Simulation summary

| Compound | Symmetry | Theory | Plasma frequency [eV] | Rms Fermi velocity [×10⁵ m/s] | Resistivity times mean free path [×10⁻¹⁶ Ω m²] | Lowest plasma frequency [eV] | Highest plasma frequency [eV] | Resistivity times mean free path along best axis [×10⁻¹⁶ Ω m²] |
|---|---|---|---|---|---|---|---|---|
| orthorhombic PrCuSn2 | No. 63 | r2SCAN | 2.95 | 6.34 | 39.1 | 2.16 | 3.50 | 30.7 |